| Compound | Space group | Theory | Bulk modulus [GPa] |
|---|---|---|---|
| ThSrBa<sub>2</sub>Te<sub>7</sub> | Imm2 | r2SCAN+rVV10 | 35 |